First-principles data

Compound, System, Theory, Remark, Transition level above valence band of monoclinic HfO2 (+2/0) [eV]
Si on Hf's site near the interface of monoclinic HfO2(001) on amorphous SiO2, "distance from interface 1 into m-HfO2: 5.8 Å, site bonded to 7 oxygen atoms", TASK, one site in one model; includes a wider rearrangement of the stack; involves a charge at which the stack's own anions bond to each other; the same calculation in HSE06 missed its lab check, 0.45